{"formula": "AsGa₅InSb₅", "sg": "P3m1", "case": "+2.4% [0001] uniaxial strain", "xc": "PBEsol0", "calculated energy band gap [eV]": 1.0}
{"formula": "La2STeH2", "sg": "P-3m1", "case": "+3% uniaxial strain along [1-100]", "xc": "HSE06", "calculated energy band gap [eV]": 2.5}